Computed values

V<sub>2</sub>ScN<sub>2</sub>I (P-6m2) by DFT-PBE => net magnetic moment 0.12 μB per atom
europium palladium germanide EuPd<sub>2</sub>Ge<sub>2</sub> (P4/nmm), +1.5% (110) biaxial strain, out-of-plane dimension fixed by DFT-PBE => net magnetic moment 1.38 μB per atom